Simulation summary

| Compound | Space group | System | Theory | Remark | Result |
|---|---|---|---|---|---|
| additional cobalt atom in the amorphous AlN matrix | - | charge state q = +1, electron chemical potential at midgap, average over the cells' most stable sites | DFT-r2SCAN | not checked against measurements; a learned potential made the glass | solution energy relative to bulk Co 1.52 eV; solution energy relative to an isolated Co atom -3.11 eV |
| Al2Pt | Fm-3m | W incorporated on the Al sublattice | DFT-r2SCAN | not checked against measurements | W impurity formation energy, referenced to bulk W and bulk Al 2.74 eV |
| V2N | P-31m | Fe incorporated on the N sublattice, lowest of the nonequivalent sites, elemental-reference or zero-vacancy-energy bounds for the rich limits, equilibrium with other compounds disregarded | DFT-r2SCAN | not checked against measurements | Fe impurity formation energy in the V-rich limit, referenced to bulk Fe 2.69 eV; Fe impurity formation energy in the N-rich limit, referenced to bulk Fe 5.98 eV |
| an extra Ni atom in amorphous HfSiO4 | - | charge +2, Fermi level at mid-gap, mean over cells' lowest sites | r2SCAN+rVV10 on r2SCAN geometries | not checked against measurements; a learned potential made the glass | solution energy relative to bulk Ni 1.13 eV; solution energy relative to an isolated Ni atom -3.72 eV |
| additional zinc atom in the amorphous Nb2O5 matrix | - | charge state q = +2, electron chemical potential at midgap, average over the cells' most stable sites | HSE06 on r2SCAN geometries | not checked against measurements; a learned potential made the glass | solution energy relative to an isolated Zn atom -4.09 eV |
| single Y interstitial in H-free a-SiOC containing 9% C | - | charge 0 e, most stable site in each amorphous cell, cell-averaged | r2SCAN+rVV10 on r2SCAN geometries | not checked against measurements; the glass is a bond-switching model | solution energy relative to bulk Y -0.77 eV; solution energy relative to an isolated Y atom -5.11 eV |
| non-crystalline Y2O3 | - | one He atom, lowest-energy solute site in one amorphous cell, centred 2.46 Å from the nearest atom of the solute-free host, minimum solute–host separation r(He–O) = 2.59 Å | PBE0-D3(BJ) on r2SCAN+rVV10 geometries | not checked against measurements; a learned potential made the glass | insertion energy (from the gas phase, negative when bound) 0.15 eV |
| Mo3Si | Pm-3n | Cr on Si's site, rich limits set by the pure elements or spontaneous vacancies, ignoring other compounds | DFT-r2SCAN | not checked against measurements | Cr impurity formation energy in the Mo-rich limit, referenced to bulk Cr 0.75 eV; Cr impurity formation energy in the Si-rich limit, referenced to bulk Cr 2.08 eV |
| TiB2 | P6/mmm | In incorporated on the B sublattice | PBEsol on r2SCAN geometries | not checked against measurements; may not be converged with the cell's size | In impurity formation energy, referenced to bulk In and bulk B 8.58 eV |
| an extra P atom in amorphous WSi2 | - | relaxed from the largest voids, mean over sites | RPBE on r2SCAN geometries | not checked against measurements; a learned potential made the glass | solution energy relative to bulk P 0.22 eV |
| RhSi | Pnma | Ar bound to the Si vacancy, Ar with 6 Rh and 4 Si neighbors, including vacancy formation, chemical potentials from gaseous Ar and pure Si | RPBE on rescaled r2SCAN geometries | not checked against measurements | heat of solution without zero-point correction 7.68 eV; ZPE-corrected solution energy (ZPE from r2SCAN) 7.72 eV |
| an extra Cr atom in amorphous Si3N4 | - | charge +3, Fermi level at mid-gap, mean over cells' lowest sites | PBEsol on r2SCAN geometries | not checked against measurements; a learned potential made the glass; the guest binds to a flaw of the glass in some cells; the glass settled further in some cells | solution energy relative to bulk Cr 2.57 eV; solution energy relative to an isolated Cr atom -2.17 eV |